formula & symmetry & system & theory & surface energy [J/m2] \\
\hline
NiRu3 (10-11) & P63/mmc, #194 & without spin polarization & r2SCAN & 2.95 \\